DFT results

B-Nb2O5 in C2/c, No. 15, interstitial N by HSE06 hybrid DFT (remark: the guest may have taken a host atom's site; this charge state isn't settled) => distance between N and its nearest neighbor O in the +5 charge state 1.20 Å